DFT results

Task: estimate the HISS result for LuScSe2 [R-3m].
Answer: D(E) averaged from about 0.2 eV below to about 0.2 eV above E_F 0.441 states/eV per atom and mean Fermi velocity ⟨v_F⟩ 7.635 10⁵ m/s

Q: What does r²SCAN give for TlCuHfSe3 [Cmcm]?
A: The mean atomic volume is 23.9 A^3/atom.